Calculated properties

Calculations on trigonal CsYBiH in P3m1 with r2SCAN yield an energy of formation of -0.6 eV per atom.
With MS1, we obtain for cubic HfTiMoCu in F-43m an energy of formation of -0.1 eV per atom.
Calculations on monoclinic Sn3S4Se2 in Cm with HSE06+D3(BJ) yield an energy of formation of -0.6 eV per atom.
With r2SCAN+rVV10, we obtain for rhombohedral Ga4BAs5 in R3m an energy of formation of -0.2 eV per atom.
Calculations on rhombohedral NaReCl6 in R-3 with PBEsol yield an energy of formation of -0.9 eV per atom.
With PBEsol, we obtain for orthorhombic SrMg2Au in Cmcm an energy of formation of -0.5 eV per atom.
With PET-OMAD-S (machine-learned potential), we obtain for BeZnGe2As4 in I-42m an energy of formation of -0.1 eV per atom.
Calculations on Sr2Mg2HfScPd4 in C222 with PET-OMat-S (machine-learned potential) yield an energy of formation of -0.6 eV per atom.
Calculations on tetragonal TaRh in P4/mmm with HSE06 yield an energy of formation of -0.6 eV per atom.
Calculations on rhombohedral SnZn4Se4Te in R3m with r2SCAN+rVV10 yield an energy of formation of -0.5 eV per atom.
Calculations on trigonal MgLaAg2Ga2 in P-3m1 with HSE06 yield an energy of formation of -0.4 eV per atom.
With rSCAN, we obtain for tetragonal Sr4MgS5 in I4/mmm (remark: doubtful: it includes the strain energy of another functional's geometry) an energy of formation of -2.2 eV per atom.